Calculated properties

* reaction Ru(CH2CHCH2)2(cod)* → Ru(CH2CHCH2)(CH2CCH2)(cod)* + H* on Ru(0001) precovered with 7.5 O per nm², 1.59 nm² cell, cod: 1,5-cyclooctadiene: rev-vdW-DF2 (remark: this method missed its lab check on clean surfaces' barriers; any barrier to entering the layer is left out) energy of the transition state relative to the gas-phase reactant -0.53 eV
* elementary step N2H4* → NH2NH* + H* on EtCp-covered Rh(211) (1.7 EtCp nm⁻²), lateral cell area: 1.78 nm²: optB88-vdW//rev-vdW-DF2 (remark: the same calculation in rev-vdW-DF2 missed its lab check on clean surfaces' barriers; any barrier to entering the layer is left out) energy of the transition state relative to the gas-phase reactant -0.74 eV